DFT results

When GaInAsI (space group P-6m2) is calculated with LDA (remark: doubtful: it relaxed to a cell whose proportions differ from the given one's by over 8%), the V/N is 30 Å³ per atom.

We ran PBEsol on NbHfCN (space group P-6m2) and found that its V/N is 13 Å³ per atom.

When Ru2PtNi (space group P4mm) is calculated with MACE-MPA-0 (machine-learned potential), the V/N is 14 Å³ per atom.

When Cu₆PtIr (space group P-6m2) is calculated with PBE, the V/N is 13 Å³ per atom.